First-principles data

* Pb2 S3 Se1 Sn2 [Pmmm]: LDA bulk modulus B 66 GPa